Computed values

Task: estimate the r²SCAN result for WHfCSi (space group R3m) (at 20 gigapascals).
Answer: mean magnitude of the group velocity on the Fermi surface 3.705 10⁵ m/s

Q: What does OFR2 give for Cu3Au-type SnNi3 (-0.5% biaxial strain parallel to (001))?
A: The mean magnitude of the group velocity on the Fermi surface is 1.490 10⁵ m/s, the total energy per atom referenced to zero strain is 0.475 meV atom⁻¹ and the average in-plane normal stress (+ tensile, − compressive) is -1.438 GPa.

Q: What does GGA-PBEsol give for full-Heusler Co2FeGe (+1% biaxial strain parallel to (001))?
A: The mean magnitude of the group velocity on the Fermi surface is 2.049 10⁵ m/s, the spin polarization around the Fermi energy is -68.25 %, the max. atomic spin moment m_s is 2.757 Bohr magnetons, the total energy per atom referenced to zero strain is 1.274 meV atom⁻¹ and the average in-plane normal stress (+ tensile, − compressive) is 1.816 GPa.

Task: estimate the r²SCAN result for CoSc (space group Cmcm) (with the lattice vectors of YCo) (remark: doubtful).
Answer: mean magnitude of the group velocity on the Fermi surface 2.501 10⁵ m/s

Q: What does r²SCAN give for TiIr (space group Pm-3m) (at 4 GPa) (remark: doubtful)?
A: The mean magnitude of the group velocity on the Fermi surface is 2.968 10⁵ m/s.

Task: estimate the r²SCAN result for GaAl3 (space group Pm-3m).
Answer: mean magnitude of the group velocity on the Fermi surface 13.34 10⁵ m/s, Hill-averaged shear modulus G_H 25.99 GPa, aggregate Young's modulus Y (VRH) 70.59 GPa, C11 115.4 GPa, C12 66.46 GPa and C44 27.07 GPa

Q: What does PBEsol+SOC give for MoZr2Cd (space group P4/mmm) (remark: doubtful)?
A: The mean magnitude of the group velocity on the Fermi surface is 3.449 10⁵ m/s.

Task: estimate the r²SCAN result for VPt3 (space group Pm-3m) (at 3 GPa) (remark: doubtful).
Answer: mean magnitude of the group velocity on the Fermi surface 2.966 10⁵ m/s

Q: What does PBEsol+D3 give for Au2InBi (space group P4/mmm) (-2.25% uniaxial strain along [100]) (remark: doubtful)?
A: The mean magnitude of the group velocity on the Fermi surface is 9.789 10⁵ m/s.

Q: What does v2-sregTM give for CoNiMo2 (space group P4/mmm) (with the lattice vectors of Mo2RhCo) (remark: doubtful)?
A: The mean magnitude of the group velocity on the Fermi surface is 3.893 10⁵ m/s.

Q: What does HSE12s give for HgSbAs (space group P3m1) (remark: doubtful)?
A: The mean magnitude of the group velocity on the Fermi surface is 9.333 10⁵ m/s.

Task: estimate the GGA-PBEsol result for Hg2PdTa (space group P4/mmm) (with the lattice vectors of ZrPdHg2) (remark: doubtful).
Answer: mean magnitude of the group velocity on the Fermi surface 3.288 10⁵ m/s